Q: What does PBEsol give for the V<sub>Cd</sub> (q = 0) defect (site 3 of 3) in ordered Cd<sub>0.75</sub>Zn<sub>0.25</sub>Te (space group No. 6) (32-atom cell, from the pure elements) (remark: doubtful)?
A: The defect formation enthalpy ΔH<sub>f</sub> is 2.35 eV.

Task: estimate the r2SCAN result for a neutral He interstitial in CaMg11Pd (space group P-1) (26-atom cell, from the pure elements).
Answer: defect formation enthalpy ΔH<sub>f</sub> 1.43 eV

Q: What does MACE-MPA-0 (machine-learned potential) give for the V<sub>Zr</sub> (q = 0) defect in ZrTi<sub>2</sub>Al<sub>5</sub> (space group No. 12) (32-atom cell, from the pure elements)?
A: The defect formation enthalpy ΔH<sub>f</sub> is 2.80 eV.

Task: estimate the SevenNet-l3i5+D3(BJ) (machine-learned potential) result for the V<sub>In</sub> (q = 0) defect (site 2 of 2) in ordered Sc<sub>0.625</sub>In<sub>0.25</sub>Ga<sub>0.125</sub>N (space group No. 8) (32-atom cell, from the pure elements).
Answer: defect formation enthalpy ΔH<sub>f</sub> 3.42 eV

Q: What does r2SCAN give for the Al<sub>As</sub> (q = 0) defect in zinc-blende AlAs (32-atom cell, Al-rich)?
A: The defect formation enthalpy ΔH<sub>f</sub> is 3.08 eV.

Q: What does MACE-MPA-0 (machine-learned potential) give for the Hf<sub>Sb</sub> (q = 0) defect (next to 3 Hf and 3 Zr) in ordered Hf<sub>0.25</sub>Zr<sub>0.75</sub>Sb<sub>0.5</sub>P<sub>0.5</sub> (space group No. 156) (32-atom cell, from the pure elements)?
A: The defect formation enthalpy ΔH<sub>f</sub> is 3.80 eV.

Q: What does rMS-RPBEl give for the V<sub>As</sub> (q = 0) defect in SrAsH (space group No. 160) (36-atom cell, from the pure elements) (remark: doubtful: it includes the strain energy of another functional's geometry)?
A: The defect formation enthalpy ΔH<sub>f</sub> is 1.91 eV.

Task: estimate the PBEsol result for the V<sub>Al</sub> (q = 0) defect in Mg<sub>3</sub>Pd<sub>4</sub>Al (space group No. 139) (32-atom cell, from the pure elements).
Answer: defect formation enthalpy ΔH<sub>f</sub> 2.78 eV

Task: estimate the PET-MAD-S 1.6 (machine-learned potential) result for a neutral Ir vacancy (next to 12 Ir) in Ir7Zn (space group Fm-3m) (32-atom cell, Zn-rich).
Answer: defect formation enthalpy ΔH<sub>f</sub> 2.81 eV

Task: estimate the PET-MAD-S 1.6 (machine-learned potential) result for the Sn<sub>Ag</sub> (q = 0) defect in AgSnBi (space group No. 216) (24-atom cell, from the pure elements).
Answer: defect formation enthalpy ΔH<sub>f</sub> 0.55 eV

Task: estimate the r2SCAN+D4 result for the V<sub>Cs</sub> (q = 0) defect in CsRbAgSb (space group No. 11) (32-atom cell, from the pure elements) (remark: doubtful: it includes the strain energy of another functional's geometry).
Answer: defect formation enthalpy ΔH<sub>f</sub> 1.73 eV

Task: estimate the LDA result for a neutral B interstitial in Ti3MoSi4 (space group Cmc21) (32-atom cell, from the pure elements) (remark: doubtful: it includes the strain energy of another functional's geometry).
Answer: defect formation enthalpy ΔH<sub>f</sub> 0.80 eV

Q: What does r2SCAN give for a neutral S vacancy (site 4 of 4) in HgZn7S4Te4 (space group P3m1) (48-atom cell, from the pure elements)?
A: The defect formation enthalpy ΔH<sub>f</sub> is 3.94 eV.

Q: What does PBEsol give for the V<sub>In</sub> (q = 0) defect (site 4 of 4) in In<sub>6</sub>NP<sub>4</sub>As (space group No. 146) (24-atom cell, from the pure elements)?
A: The defect formation enthalpy ΔH<sub>f</sub> is 4.03 eV.

Q: What does WC give for a neutral Po-on-Mg antisite in MgIn2Po4 (space group I-4) (35-atom cell, from the pure elements) (remark: doubtful: it includes the strain energy of another functional's geometry)?
A: The defect formation enthalpy ΔH<sub>f</sub> is 2.63 eV.

Q: What does SOGGA give for the Ga<sub>Al</sub> (q = 0) defect (10-fold site) in Ca<sub>2</sub>Ga<sub>2</sub>Al<sub>5</sub> (space group No. 123) (36-atom cell, from the pure elements)?
A: The defect formation enthalpy ΔH<sub>f</sub> is -0.17 eV.

Q: What does PBEsol give for the V<sub>Ge</sub> (q = 0) defect (4-fold site) in ordered BaCu<sub>2</sub>Sn<sub>0.5</sub>Ge<sub>1.5</sub> (space group No. 115) (30-atom cell, from the pure elements) (remark: doubtful: it relaxed to a cell whose proportions differ from the given one's by over 8%)?
A: The defect formation enthalpy ΔH<sub>f</sub> is 1.10 eV.

Q: What does PBEsol+D3 give for a neutral Ga vacancy (site 3 of 6) in Ga6P3As2Sb (space group Pm) (24-atom cell, from the pure elements) (remark: doubtful: it includes the strain energy of another functional's geometry)?
A: The defect formation enthalpy ΔH<sub>f</sub> is 2.77 eV.

Task: estimate the PBEsol result for the Ag<sub>Al</sub> (q = 0) defect (5-fold site) in BaAgAl<sub>3</sub> (space group No. 107) (25-atom cell, from the pure elements).
Answer: defect formation enthalpy ΔH<sub>f</sub> 0.12 eV

Task: estimate the r2SCAN result for a neutral C-on-Al antisite in Hf2TaAlC3 (space group R3m) (28-atom cell, from the pure elements).
Answer: defect formation enthalpy ΔH<sub>f</sub> 3.69 eV

Task: estimate the r2SCAN+rVV10 result for the V<sub>Hg</sub> (q = 0) defect (site 3 of 3) in ordered Cd<sub>0.4</sub>Hg<sub>0.6</sub>S<sub>0.6</sub>Se<sub>0.4</sub> (space group No. 44) (30-atom cell, from the pure elements).
Answer: defect formation enthalpy ΔH<sub>f</sub> 2.68 eV

Task: estimate the HSE06 result for a neutral Y interstitial in YMo2Si2C (space group P4/mmm) (48-atom cell, from the pure elements) (remark: doubtful: it includes the strain energy of another functional's geometry).
Answer: defect formation enthalpy ΔH<sub>f</sub> 4.80 eV

Q: What does PET-MAD-S 1.6 (machine-learned potential) give for the V<sub>Si</sub> (q = 0) defect (site 4 of 11) in Ge<sub>4</sub>Si<sub>11</sub>C (space group No. 8) (32-atom cell, from the pure elements)?
A: The defect formation enthalpy ΔH<sub>f</sub> is 2.97 eV.

Q: What does r2SCAN give for the V<sub>F</sub> (q = 0) defect in FrRuF<sub>6</sub> (space group No. 166) (24-atom cell, from the pure elements)?
A: The defect formation enthalpy ΔH<sub>f</sub> is 3.83 eV.

Task: estimate the r2SCAN+SOC result for the V<sub>C</sub> (q = 0) defect (next to 5 Hf and 1 Zr) in ordered Hf<sub>0.75</sub>Zr<sub>0.25</sub>C (space group No. 123) (32-atom cell, from the pure elements) (remark: doubtful: it includes the strain energy of another functional's geometry).
Answer: defect formation enthalpy ΔH<sub>f</sub> 1.76 eV

Q: What does r2SCAN+D3(BJ) give for the Ga<sub>As</sub> (q = 0) defect (site 3 of 4) in InGa<sub>5</sub>P<sub>2</sub>As<sub>4</sub> (space group No. 25) (24-atom cell, from the pure elements) (remark: doubtful: it includes the strain energy of another functional's geometry)?
A: The defect formation enthalpy ΔH<sub>f</sub> is 1.87 eV.

Task: estimate the r2SCAN result for a neutral He interstitial in Ru5Rh7 (space group P2/m) (24-atom cell, Ru-rich).
Answer: defect formation enthalpy ΔH<sub>f</sub> 5.24 eV

Q: What does MS-PBEl give for a neutral Al vacancy (4-fold site) in Ga5Al2N5P2 (space group P1) (28-atom cell, from the pure elements) (remark: doubtful: it includes the strain energy of another functional's geometry)?
A: The defect formation enthalpy ΔH<sub>f</sub> is 4.34 eV.

Q: What does HSE06 give for the V<sub>H</sub> (q = 0) defect in Sc<sub>2</sub>CrH<sub>6</sub> (space group No. 225) (36-atom cell, from the pure elements) (remark: doubtful: it includes the strain energy of another functional's geometry)?
A: The defect formation enthalpy ΔH<sub>f</sub> is 1.63 eV.

Q: What does r2SCAN give for a neutral Ga-on-Sb antisite in Ba6GaSb2 (space group P31m) (27-atom cell, from the pure elements)?
A: The defect formation enthalpy ΔH<sub>f</sub> is 1.91 eV.

Q: What does HSE06 give for the Ba<sub>i</sub> (q = 0) defect in BaPdP (space group No. 187) (24-atom cell, from the pure elements) (remark: doubtful: it includes the strain energy of another functional's geometry)?
A: The defect formation enthalpy ΔH<sub>f</sub> is 1.96 eV.

Q: What does PET-OMat-S (machine-learned potential) give for a neutral Ru-on-Ge antisite in Zr4Ru7Ge6 (space group Im-3m) (34-atom cell, from the pure elements)?
A: The defect formation enthalpy ΔH<sub>f</sub> is 1.43 eV.